Relaxed structures from a DFT study of these cases:
- a Si vacancy with added H near the interface of SiO2 on Si(001) (model 2)
- a Si vacancy near the interface of SiO2 on Si(001) (model 2)

They can include metastable forms and reference structures, such as a clean host or a free molecule. Learned potentials proposed many of the starting structures, and made any amorphous part.

A periodic cell (H7O84Si166, net moment 1 μB), relaxed in r2SCAN:
257
Lattice="12.1738 0 0 0 12.1738 0 0.0833 -0.0539 29.9199" pbc="T T T"
H 12.073 8.158 0.069
Si 9.021 6.925 0.222
Si 7.004 10.725 0.558
Si 4.071 5.222 0.666
O 7.805 7.909 0.678
Si 0.888 0.401 0.855
O 8.555 5.548 0.938
H 3.479 1.21 1.128
Si 10.021 2.994 1.119
O 3.816 6.771 1.062
Si 11.115 7.737 1.106
Si 4.866 1.733 1.23
Si 12.158 4.08 1.237
O 1.999 11.407 1.153
Si 10.869 11.63 1.292
O 2.937 9.079 1.889
Si 7.273 8.819 1.958
Si 6.104 0.03 2.227
Si 1.086 2.322 2.332
Si 8.687 4.575 2.253
Si 4.696 3.737 2.376
Si 3.492 7.627 2.417
Si 9.87 1.136 2.507
Si 12.006 6.052 2.478
Si 10.943 9.634 2.485
Si 2.466 10.543 2.463
Si 5.536 7.979 3.517
Si 6.689 4.251 3.557
Si 8.981 9.171 3.643
Si 4.305 11.475 3.627
Si 7.877 0.645 3.659
Si 2.917 2.992 3.696
Si 1.747 6.662 3.715
Si 10.223 5.449 3.839
Si 0.588 10.208 3.84
Si 11.593 1.802 3.903
Si 6.076 6.109 4.914
Si 3.628 1.144 4.99
Si 7.25 2.455 5.02
Si 4.885 9.692 5.029
Si 8.437 10.978 5.041
Si 2.34 4.825 5.063
Si 9.584 7.336 5.069
Si 12.17 12.09 5.147
Si 10.912 3.646 5.181
Si 1.169 8.415 5.18
Si 4.234 5.464 6.325
Si 1.842 0.55 6.432
Si 5.426 1.8 6.383
Si 7.798 6.692 6.429
Si 3.046 9.08 6.416
Si 6.646 10.338 6.424
Si 10.283 11.528 6.425
Si 9.052 3.026 6.452
Si 0.564 4.261 6.5
Si 11.449 7.879 6.45
Si 4.817 3.642 7.734
Si 9.684 1.185 7.783
Si 1.196 2.387 7.784
Si 8.436 4.864 7.794
Si 12.089 6.08 7.832
Si 3.618 7.259 7.757
Si 7.221 8.519 7.799
Si 10.883 9.717 7.804
Si 2.422 10.905 7.789
Si 6.022 12.144 7.777
Si 7.859 0.565 9.12
Si 11.535 1.776 9.138
Si 3.005 3.025 9.138
Si 6.612 4.24 9.148
Si 1.776 6.706 9.139
Si 0.567 10.325 9.137
Si 10.265 5.457 9.171
Si 5.391 7.908 9.15
Si 9.057 9.113 9.154
Si 4.209 11.526 9.171
Si 3.604 1.187 10.515
Si 7.214 2.368 10.467
Si 10.9 3.604 10.482
Si 2.381 4.868 10.477
Si 6.01 6.097 10.494
Si 9.678 7.308 10.517
Si 1.164 8.525 10.528
Si 8.474 10.947 10.516
Si 12.147 12.132 10.53
Si 4.761 9.697 10.561
Si 9.051 2.946 11.786
Si 0.548 4.275 11.822
Si 7.833 6.727 11.837
Si 6.614 10.372 11.832
Si 1.81 0.554 11.911
Si 5.415 1.782 11.889
Si 4.194 5.474 11.858
Si 11.501 7.94 11.882
Si 10.323 11.518 11.899
Si 2.935 9.075 11.983
Si 8.382 4.791 13.038
Si 9.675 1.171 13.222
Si 1.215 2.465 13.156
Si 4.832 3.657 13.197
Si 12.066 6.091 13.192
Si 7.251 8.603 13.181
Si 3.52 7.182 13.333
Si 10.933 9.731 13.343
Si 5.98 12.122 13.279
Si 2.386 10.92 13.387
Si 10.138 5.426 14.366
Si 11.553 1.901 14.462
Si 3.037 3.042 14.519
Si 6.667 4.266 14.525
Si 5.442 7.931 14.498
Si 7.831 0.531 14.589
Si 9.035 9.205 14.647
Si 1.64 6.522 14.733
Si 0.56 10.364 14.813
Si 4.242 11.466 14.784
Si 9.221 7.116 15.703
Si 7.394 2.457 15.837
Si 10.983 3.768 15.79
Si 6.272 6.198 15.801
Si 3.673 1.303 15.934
Si 12.132 0.223 15.981
Si 1.228 8.431 16.102
Si 4.917 9.546 16.149
Si 8.495 11.02 16.136
O 7.783 6.667 16.384
Si 0.709 5.057 16.52
Si 4.137 6.049 16.712
O 10.311 7.258 16.902
Si 9.367 2.652 17.149
Si 10.112 0.319 17.213
Si 1.738 1.172 17.25
Si 5.566 1.971 17.193
Si 11.879 7.11 17.329
Si 3.306 8.201 17.315
Si 6.838 9.958 17.554
O 5.276 3.317 18.072
Si 1.367 3.413 18.069
O 5.937 0.841 18.298
H 2.023 0.349 18.447
Si 4.42 4.626 18.436
O 9.05 3.385 18.606
O 10.68 9.971 18.681
O 2.868 3.872 18.945
O 11.7 7.471 18.918
O 3.053 8.43 18.936
Si 6.013 11.569 19.013
Si 10.682 11.513 19.233
O 0.378 3.489 19.368
Si 7.522 8.464 19.4
O 9.106 8.036 19.503
Si 10.639 8.567 19.492
O 6.544 7.154 19.56
O 4.542 11.207 19.603
H 2.893 3.558 19.863
O 4.919 5.076 19.91
O 12.145 11.863 19.867
Si 8.969 3.091 20.193
O 6.961 11.667 20.325
O 9.599 11.706 20.434
O 8.104 1.769 20.466
Si 3.035 8.267 20.545
Si 5.547 6.405 20.604
H 7.251 9.27 20.608
O 10.448 2.749 20.745
O 2.457 0.026 20.785
Si 12.012 3.064 20.843
O 11.288 8.961 20.924
Si 8.233 0.234 20.962
O 8.343 4.339 21.014
O 4.288 7.341 21.021
Si 3.707 11.193 20.981
Si 0.885 0.189 21.108
O 1.599 7.715 21.058
O 0.646 1.769 21.341
O 3.169 9.706 21.253
Si 0.192 8.105 21.778
O 0.08 4.22 21.92
O 6.385 5.875 21.888
O 11.57 6.734 22.06
Si 7.403 4.682 22.3
O 4.603 11.613 22.25
H 8.197 0.144 22.423
O 0.576 11.553 22.451
O 6.629 3.32 22.726
Si 11.966 5.444 22.92
O 0.441 8.989 23.11
O 8.264 5.152 23.592
Si 0.107 10.504 23.572
O 4.986 1.53 23.702
O 1.143 5.788 23.712
Si 4.635 -0.036 23.773
O 10.701 10.769 23.801
O 10.829 5.192 24.016
Si 6.123 2.591 24.083
O 3.19 11.935 24.462
Si 9.433 4.732 24.638
O 5.74 11.379 24.657
O 9.545 3.122 24.775
O 8.217 10.585 24.791
O 7.319 1.807 24.852
O 5.588 6.319 24.934
O 5.478 3.713 25.036
O 3.218 5.185 24.997
O 6.314 8.848 24.95
O 0.93 10.741 24.951
Si 9.725 11.069 25.055
Si 1.635 5.377 25.183
O 9.646 0.503 25.297
Si 6.738 10.348 25.37
Si 8.812 1.876 25.488
Si 4.728 5.058 25.478
O 0.948 3.951 25.585
Si 2.401 11.058 25.558
Si 6.02 7.564 25.868
O 3.243 9.72 25.907
O 9.198 5.434 26.083
O 1.267 6.581 26.209
O 10.321 10.152 26.239
O 2.907 2.521 26.533
O 7.342 7.201 26.724
O 0.447 1.537 26.826
Si 1.354 2.905 26.763
O 4.809 7.883 26.89
O 6.676 10.49 27.001
O 2.219 11.816 26.975
O 8.718 2.212 27.061
O 4.728 5.119 27.094
H 3.582 2.553 27.219
Si 8.255 5.991 27.281
Si 3.701 8.977 27.284
O 12.012 8.474 27.505
Si 1.079 7.399 27.6
Si 11.138 9.855 27.588
Si 0.904 0.233 27.71
O 7.29 4.773 27.768
O 2.413 8.26 27.943
O 12.04 11.178 27.86
O 5.419 2.878 28.087
O 1.092 3.686 28.137
Si 5.75 4.473 28.15
O 5.495 0.258 28.269
O 4.411 10.014 28.32
Si 5.825 10.83 28.371
O 9.269 0.133 28.514
O 9.114 6.569 28.532
Si 8.844 1.696 28.571
O 0.893 6.258 28.751
O 10.011 9.776 28.776
Si 5.837 1.637 29.059
O 1.216 0.766 29.21
O 7.428 1.779 29.341
Si 1.274 4.761 29.309
O 9.841 2.634 29.427
O 5.45 5.103 29.6
Si 9.377 11.072 29.601
O 2.847 4.683 29.753

A periodic cell (H7O84Si166, charge -1), relaxed in r2SCAN:
257
Lattice="12.1738 0 0 0 12.1738 0 0.0833 -0.0539 29.9199" pbc="T T T"
H 12.068 8.158 0.07
Si 9.019 6.923 0.22
Si 7 10.723 0.565
Si 4.069 5.222 0.668
O 7.803 7.905 0.679
Si 0.886 0.4 0.859
O 8.556 5.543 0.93
H 3.477 1.212 1.12
Si 10.017 2.992 1.123
O 3.813 6.771 1.063
Si 11.112 7.735 1.109
Si 4.864 1.734 1.233
Si 12.155 4.079 1.243
O 1.996 11.405 1.156
Si 10.865 11.628 1.295
O 2.934 9.079 1.891
Si 7.271 8.815 1.963
Si 6.099 0.03 2.234
Si 1.083 2.321 2.337
Si 8.684 4.575 2.252
Si 4.693 3.738 2.379
Si 3.49 7.627 2.422
Si 9.866 1.134 2.511
Si 12.004 6.052 2.483
Si 10.94 9.633 2.49
Si 2.463 10.542 2.47
Si 5.533 7.978 3.522
Si 6.687 4.253 3.559
Si 8.978 9.17 3.648
Si 4.3 11.475 3.635
Si 7.873 0.645 3.666
Si 2.914 2.992 3.702
Si 1.746 6.662 3.72
Si 10.218 5.448 3.841
Si 0.585 10.208 3.847
Si 11.589 1.801 3.908
Si 6.074 6.108 4.921
Si 3.624 1.145 4.998
Si 7.247 2.458 5.025
Si 4.884 9.692 5.037
Si 8.434 10.977 5.049
Si 2.337 4.825 5.07
Si 9.581 7.333 5.074
Si 10.909 3.646 5.186
Si 1.167 8.415 5.187
Si 12.165 12.091 5.156
Si 4.231 5.464 6.332
Si 1.837 0.552 6.442
Si 5.423 1.804 6.39
Si 7.797 6.689 6.438
Si 3.044 9.08 6.425
Si 6.644 10.337 6.434
Si 10.276 11.532 6.437
Si 9.049 3.027 6.46
Si 0.561 4.26 6.507
Si 11.446 7.875 6.455
Si 4.813 3.643 7.745
Si 9.678 1.19 7.799
Si 1.193 2.39 7.796
Si 8.434 4.863 7.807
Si 12.087 6.079 7.841
Si 3.615 7.258 7.767
Si 7.217 8.514 7.81
Si 10.879 9.714 7.806
Si 2.42 10.906 7.797
Si 6.021 12.148 7.781
Si 7.848 0.577 9.136
Si 0.56 10.323 9.138
Si 11.531 1.781 9.154
Si 3.002 3.028 9.153
Si 6.609 4.241 9.161
Si 10.267 5.454 9.184
Si 1.774 6.702 9.15
Si 5.388 7.901 9.164
Si 9.055 9.109 9.159
Si 4.21 11.536 9.175
Si 3.603 1.188 10.528
Si 7.19 2.374 10.494
Si 10.908 3.609 10.508
Si 2.378 4.869 10.499
Si 5.999 6.087 10.517
Si 9.678 7.306 10.527
Si 1.161 8.526 10.53
Si 8.473 10.947 10.515
Si 12.151 12.13 10.533
Si 4.761 9.704 10.557
Si 9.042 2.951 11.793
Si 7.832 6.724 11.846
Si 6.614 10.377 11.829
Si 1.802 0.562 11.916
Si 5.384 1.817 11.932
Si 0.561 4.259 11.862
Si 4.192 5.453 11.894
Si 11.505 7.931 11.891
Si 10.322 11.517 11.896
Si 2.938 9.087 11.973
Si 8.37 4.789 13.059
Si 9.676 1.171 13.218
Si 1.278 2.456 13.195
Si 12.095 6.099 13.22
Si 7.252 8.609 13.181
Si 4.722 3.636 13.295
Si 3.528 7.207 13.319
Si 10.937 9.731 13.341
Si 5.974 12.127 13.272
Si 2.391 10.923 13.38
Si 11.564 1.903 14.434
Si 10.147 5.423 14.372
Si 6.63 4.261 14.53
Si 5.447 7.936 14.499
Si 7.83 0.534 14.577
Si 9.039 9.201 14.645
Si 2.902 3.216 14.736
Si 1.692 6.575 14.758
Si 0.562 10.371 14.807
Si 4.246 11.473 14.78
Si 9.223 7.11 15.705
Si 7.391 2.452 15.835
Si 11.013 3.76 15.782
Si 6.263 6.201 15.806
Si 3.659 1.31 15.875
Si 12.135 0.231 15.96
Si 1.226 8.469 16.117
Si 4.919 9.562 16.135
Si 8.5 11.026 16.124
O 7.781 6.668 16.387
Si 0.785 5.03 16.457
Si 4.095 6.102 16.681
O 10.318 7.263 16.898
Si 9.378 2.653 17.129
Si 10.12 0.32 17.195
Si 1.753 1.155 17.226
Si 5.537 1.961 17.162
Si 11.895 7.079 17.307
Si 3.304 8.248 17.32
Si 6.838 9.978 17.54
O 5.27 3.341 18.001
Si 1.368 3.4 18.022
O 5.891 0.864 18.316
H 1.984 0.325 18.432
Si 4.403 4.641 18.374
O 9.063 3.384 18.593
O 10.698 9.96 18.657
O 2.877 3.861 18.899
O 11.708 7.447 18.905
O 3.062 8.485 18.948
Si 6.002 11.582 19.003
Si 10.684 11.501 19.208
O 0.404 3.484 19.355
Si 7.528 8.48 19.38
O 9.11 8.038 19.482
Si 10.649 8.552 19.459
O 6.551 7.169 19.551
O 4.543 11.186 19.611
H 2.942 3.476 19.788
O 4.929 5.08 19.85
O 12.137 11.85 19.871
Si 8.988 3.086 20.176
O 6.949 11.681 20.319
O 9.592 11.678 20.408
O 8.127 1.764 20.458
Si 3.045 8.271 20.545
Si 5.547 6.397 20.566
H 7.269 9.28 20.596
O 10.466 2.753 20.735
O 2.454 0.002 20.791
Si 12.034 3.063 20.82
Si 8.24 0.224 20.941
O 11.287 8.95 20.9
O 8.355 4.326 21.008
O 4.287 7.323 21.006
Si 3.712 11.181 20.987
Si 0.882 0.182 21.1
O 1.605 7.719 21.054
O 0.656 1.763 21.333
O 3.193 9.692 21.294
Si 0.19 8.101 21.756
O 0.094 4.211 21.915
O 6.375 5.852 21.857
O 11.576 6.728 22.049
Si 7.4 4.67 22.279
O 4.607 11.625 22.253
H 8.212 0.132 22.404
O 0.565 11.559 22.454
O 6.631 3.307 22.718
Si 11.967 5.437 22.905
O 0.428 8.986 23.094
O 8.251 5.147 23.581
Si 0.099 10.498 23.56
O 4.976 1.536 23.719
O 1.134 5.785 23.716
Si 4.629 -0.032 23.775
O 10.693 10.763 23.802
O 10.821 5.188 23.998
Si 6.122 2.593 24.079
O 3.182 11.932 24.461
Si 9.425 4.733 24.622
O 5.731 11.386 24.667
O 9.539 3.124 24.772
O 8.21 10.589 24.796
O 7.314 1.808 24.858
O 5.574 6.33 24.931
O 0.923 10.727 24.945
O 5.483 3.724 25.028
O 3.211 5.179 25
O 6.305 8.854 24.954
Si 9.72 11.069 25.053
Si 1.628 5.375 25.183
O 9.643 0.503 25.295
Si 6.731 10.354 25.375
Si 8.809 1.877 25.486
Si 4.724 5.061 25.473
O 0.942 3.95 25.592
Si 2.391 11.053 25.552
Si 6.012 7.569 25.869
O 3.237 9.717 25.907
O 9.19 5.437 26.069
O 1.264 6.58 26.211
O 10.313 10.152 26.241
O 2.901 2.518 26.545
O 7.336 7.2 26.72
O 0.442 1.536 26.831
Si 1.348 2.905 26.77
O 4.806 7.886 26.897
O 6.671 10.49 27.007
O 2.208 11.811 26.969
O 8.723 2.212 27.061
O 4.727 5.12 27.09
H 3.58 2.566 27.226
Si 8.252 5.991 27.274
Si 3.695 8.98 27.286
O 12.006 8.474 27.504
Si 1.074 7.398 27.602
Si 11.13 9.855 27.589
Si 0.9 0.23 27.711
O 7.287 4.773 27.763
O 2.407 8.262 27.945
O 12.033 11.177 27.86
O 5.415 2.88 28.088
O 1.084 3.686 28.143
Si 5.747 4.475 28.149
O 5.492 0.26 28.272
O 4.404 10.02 28.32
Si 5.821 10.831 28.377
O 9.263 0.131 28.516
O 9.11 6.57 28.526
Si 8.843 1.696 28.572
O 0.889 6.257 28.752
O 10.004 9.776 28.776
Si 5.834 1.64 29.063
O 1.215 0.76 29.211
O 7.425 1.784 29.337
Si 1.269 4.761 29.316
O 9.842 2.632 29.427
O 5.447 5.107 29.597
Si 9.372 11.071 29.606
O 2.846 4.685 29.749

A periodic cell (H7O84Si166, charge -1), relaxed in r2SCAN:
257
Lattice="12.1738 0 0 0 12.1738 0 0.0833 -0.0539 29.9199" pbc="T T T"
H 12.058 8.154 0.07
Si 9.011 6.928 0.232
Si 6.989 10.728 0.566
Si 4.056 5.224 0.677
O 7.795 7.912 0.684
Si 0.881 0.401 0.858
O 8.544 5.55 0.943
H 3.474 1.213 1.124
Si 10.009 2.994 1.125
O 3.801 6.774 1.068
Si 11.105 7.737 1.114
Si 4.86 1.738 1.238
Si 12.147 4.081 1.244
O 1.99 11.407 1.161
Si 10.858 11.631 1.293
O 2.928 9.081 1.896
Si 7.262 8.821 1.967
Si 6.093 0.032 2.237
Si 1.076 2.322 2.336
Si 8.676 4.574 2.259
Si 4.684 3.739 2.386
Si 3.482 7.629 2.427
Si 9.861 1.135 2.512
Si 11.997 6.052 2.487
Si 10.934 9.637 2.49
Si 2.457 10.544 2.474
Si 5.527 7.978 3.525
Si 6.68 4.252 3.565
Si 4.295 11.475 3.639
Si 7.869 0.645 3.669
Si 2.906 2.99 3.706
Si 1.738 6.662 3.724
Si 8.972 9.172 3.65
Si 10.212 5.446 3.845
Si 0.579 10.208 3.849
Si 11.584 1.801 3.909
Si 6.068 6.108 4.925
Si 3.618 1.144 5.002
Si 7.241 2.455 5.03
Si 4.878 9.691 5.039
Si 2.33 4.823 5.072
Si 9.575 7.333 5.074
Si 8.429 10.977 5.052
Si 10.904 3.645 5.189
Si 1.16 8.415 5.189
Si 12.16 12.09 5.157
Si 4.225 5.46 6.334
Si 1.832 0.549 6.445
Si 5.417 1.8 6.394
Si 7.791 6.689 6.44
Si 3.039 9.076 6.426
Si 6.638 10.335 6.437
Si 10.273 11.529 6.438
Si 9.045 3.025 6.462
Si 0.556 4.259 6.51
Si 11.44 7.873 6.456
Si 4.808 3.64 7.747
Si 9.676 1.187 7.798
Si 1.188 2.388 7.798
Si 8.43 4.862 7.807
Si 12.083 6.079 7.843
Si 3.608 7.253 7.768
Si 7.213 8.513 7.813
Si 10.876 9.711 7.808
Si 2.415 10.901 7.799
Si 6.013 12.144 7.787
Si 7.847 0.57 9.133
Si 0.558 10.314 9.14
Si 11.528 1.776 9.154
Si 2.996 3.025 9.155
Si 6.605 4.239 9.159
Si 10.263 5.451 9.184
Si 1.769 6.7 9.156
Si 5.382 7.896 9.163
Si 9.054 9.106 9.162
Si 4.201 11.529 9.183
Si 3.592 1.185 10.533
Si 7.193 2.369 10.486
Si 10.905 3.606 10.506
Si 2.37 4.865 10.501
Si 5.996 6.085 10.515
Si 9.679 7.302 10.529
Si 1.159 8.522 10.542
Si 8.471 10.944 10.517
Si 12.153 12.123 10.529
Si 4.749 9.691 10.561
Si 9.041 2.946 11.79
Si 7.831 6.72 11.843
Si 6.609 10.361 11.821
Si 1.79 0.56 11.926
Si 5.388 1.81 11.917
Si 0.554 4.253 11.865
Si 4.186 5.455 11.89
Si 11.504 7.917 11.902
Si 10.329 11.508 11.892
Si 2.933 9.078 11.995
Si 8.376 4.788 13.055
Si 9.694 1.167 13.208
Si 1.263 2.455 13.207
Si 12.095 6.083 13.234
Si 7.25 8.6 13.18
Si 4.723 3.628 13.269
Si 3.513 7.188 13.34
Si 10.94 9.724 13.342
Si 5.964 12.114 13.252
Si 2.385 10.928 13.396
Si 10.147 5.406 14.384
Si 7.843 0.489 14.528
Si 11.55 1.912 14.469
Si 6.619 4.276 14.506
Si 5.442 7.934 14.497
Si 9.041 9.191 14.643
Si 2.903 3.253 14.708
Si 1.682 6.529 14.793
Si 0.555 10.362 14.82
Si 4.25 11.496 14.791
Si 7.403 2.424 15.734
Si 9.238 7.103 15.707
Si 10.994 3.768 15.838
Si 6.273 6.212 15.811
Si 3.608 1.349 15.871
Si 12.128 0.224 15.975
Si 1.223 8.451 16.123
Si 4.914 9.568 16.13
Si 8.498 11.015 16.117
O 7.796 6.662 16.391
Si 0.789 5.001 16.529
Si 4.131 6.111 16.718
O 10.331 7.249 16.9
Si 5.571 1.896 17.063
Si 9.31 2.623 17.133
Si 10.103 0.306 17.204
Si 1.73 1.143 17.257
Si 11.906 7.062 17.327
Si 3.305 8.253 17.317
Si 6.829 9.985 17.532
O 5.54 3.43 17.988
Si 1.563 3.396 18.103
O 5.927 0.898 18.294
H 6.44 3.663 18.281
H 2.033 0.238 18.391
Si 4.32 4.636 18.432
O 8.726 3.282 18.578
O 10.684 9.94 18.647
O 3.081 3.638 18.711
O 11.7 7.434 18.922
O 3.067 8.517 18.941
Si 6.015 11.605 18.991
Si 10.688 11.477 19.206
O 0.61 3.586 19.432
Si 7.526 8.497 19.378
O 6.546 7.192 19.549
O 9.099 8.031 19.48
Si 10.64 8.54 19.463
O 4.554 11.252 19.607
O 5.019 5.052 19.841
O 12.156 11.806 19.835
Si 8.961 3.078 20.178
O 6.984 11.719 20.283
O 10.521 2.859 20.446
O 9.623 11.653 20.432
Si 3.055 8.289 20.535
Si 5.558 6.4 20.564
H 7.276 9.305 20.591
O 8.215 1.752 20.681
O 2.441 0 20.798
Si 12.075 3.09 20.785
O 11.265 8.94 20.909
Si 8.273 0.17 21
O 8.353 4.328 21.015
O 4.268 7.294 20.977
O 1.608 7.767 21.047
Si 3.721 11.211 20.985
Si 0.864 0.164 21.084
O 0.555 1.723 21.323
O 3.26 9.701 21.287
Si 0.184 8.095 21.753
O 6.397 5.887 21.86
O 12.162 4.142 21.993
O 11.602 6.699 22.015
O 4.617 11.665 22.248
Si 7.4 4.689 22.29
O 0.55 11.519 22.427
H 8.199 12.121 22.445
O 6.606 3.342 22.727
Si 11.953 5.428 22.92
O 0.398 8.961 23.108
O 8.258 5.155 23.587
Si 0.084 10.483 23.555
O 4.975 1.553 23.747
O 1.141 5.765 23.704
Si 4.626 -0.014 23.778
O 10.681 10.762 23.801
O 10.818 5.265 24.043
Si 6.121 2.614 24.089
O 3.174 11.936 24.451
Si 9.429 4.756 24.64
O 5.722 11.391 24.668
O 7.333 1.833 24.841
O 9.564 3.146 24.776
O 8.202 10.608 24.811
O 5.57 6.338 24.939
O 0.916 10.726 24.933
O 3.21 5.179 25.011
O 6.308 8.861 24.962
O 5.492 3.733 25.058
Si 9.717 11.081 25.055
Si 1.624 5.371 25.18
O 9.652 0.518 25.285
Si 6.722 10.365 25.381
Si 8.824 1.896 25.479
Si 4.722 5.07 25.487
Si 2.383 11.056 25.541
O 0.936 3.949 25.596
Si 6.006 7.578 25.878
O 3.23 9.722 25.9
O 9.172 5.442 26.089
O 1.253 6.582 26.201
O 10.309 10.166 26.243
O 2.893 2.51 26.551
O 7.323 7.207 26.739
O 0.432 1.536 26.834
Si 1.341 2.903 26.773
O 4.796 7.897 26.9
O 6.656 10.499 27.013
O 2.198 11.812 26.959
O 8.728 2.22 27.055
O 4.719 5.135 27.104
H 3.574 2.575 27.229
Si 8.238 5.997 27.292
Si 3.682 8.989 27.283
O 11.993 8.473 27.501
Si 1.063 7.398 27.593
Si 11.124 9.857 27.591
Si 0.895 0.229 27.71
O 7.277 4.778 27.782
O 2.393 8.267 27.936
O 12.031 11.175 27.868
O 5.398 2.888 28.095
O 1.079 3.683 28.148
Si 5.736 4.481 28.161
O 5.475 0.267 28.277
O 4.386 10.028 28.321
Si 5.803 10.838 28.381
O 9.255 0.135 28.514
O 9.102 6.574 28.54
Si 8.838 1.701 28.567
O 0.882 6.258 28.744
O 9.995 9.779 28.776
Si 5.824 1.646 29.064
O 1.216 0.758 29.21
O 7.417 1.79 29.326
Si 1.261 4.764 29.315
O 9.833 2.634 29.429
O 5.437 5.109 29.611
Si 9.362 11.075 29.604
O 2.836 4.688 29.755
